{"compound": "t-hafnium oxide", "system": "at 2 GPa", "lab value": "HfO2 (phase not stated) at ambient pressure: band gap = 5.8 eV (approximate value)", "method": "WC+SOC", "calculated band gap [eV]": 4.6}
{"compound": "Ca2ZrTiO6", "space_group": "R3m", "method": "PBE", "hole mass (harmonic mean over directions) [m_e]": 1.431}
{"compound": "Si₂GeO₆", "space_group": "C222, No. 21", "system": "-1% biaxial strain in the (010) plane", "method": "LDA", "remark": "doubtful", "hole mass (harmonic mean over directions) [m_e]": 2.860}
{"compound": "Ag2AuSn", "space_group": "Pmm2", "system": "on the lattice of Ag2CuSn", "method": "PW91", "density of states within about 0.2 eV of the Fermi level [states/eV per atom]": 0.252}